We ran r2SCAN+rVV10 on K2O(111) [Fm-3m] covered by TiAl(101) [P4/mmm] and found that its shortest distance across is 3.42 Å and its interface dipole is 2.33 eV.